First-principles data

beta-SrHN
functional: SCAN+rVV10
V/N: 14 Å³ per atom

TiSi4C5 in Cm
functional: PET-OMat-S (machine-learned potential)
V/N: 11 Å³ per atom